First-principles data

When C on O's site in monoclinic HfO2 (P21/c) (on the O site with 4 Hf neighbours at a mean 2.20 Å, net spin 0 μB at charge 0 and 1 μB at charge -1) is calculated with DD-r2SCAN (remark: one charge is never the lowest (negative U); a lower electronic state was found; the host also self-traps holes; such values missed their lab check), the vertical PL energy, valence band hole captured by the defect at q = -1 is 1.13 eV.